Task: estimate the SevenNet-0 (machine-learned potential) result for Se substituting for Te in Y2BiTe [R-3m] (1 in 7).
Answer: ΔE_sub -0.76 eV

Task: estimate the DFT-PBEsol result for monoclinic SnGe5Se3Te3 [Cm, no. 8].
Answer: 50th-percentile optical transition energy 1.602 eV

As measured, AlSb (phase not stated) has a band gap of 1.6 eV (indirect, conduction minimum at X).
Task: estimate the hybrid DFT (HSE06) result for monoclinic aluminum antimonide (AlSb) [Cm, no. 8].
Answer: calculated electronic band gap 0.00 eV

Task: estimate the DFT (r2SCAN) result for substitutional Cr on the Ca site in orthorhombic Cu2CaO3 [Pmmn, no. 59] (substituted fraction x = 1/8) (remark: doubtful).
Answer: ΔE_sub 1.37 eV